Calculated properties

Formula, Space group, Functional, Volume [Å³/atom]
WAl8, I4/mmm, hybrid DFT (HSE06), 16